According to r²SCAN, S at the fcc Rh Σ9 (221)[1-10] symmetric tilt GB (site of lowest segregation energy, one solute atom per 0.87 nm²) has a distance from the S solute to the nearest Rh atom of 2.20 Å, an atoms-in-molecules (AIM) charge of the S solute atom of -0.33 e and an atomic volume of the S solute (Voronoi) of 11.2 Å3.